Computed values

AgBi2TaTe2O10 (space group P-1) was studied in DD-r²SCANH with spin-orbit coupling, where its theoretical band gap equals 4.1 eV.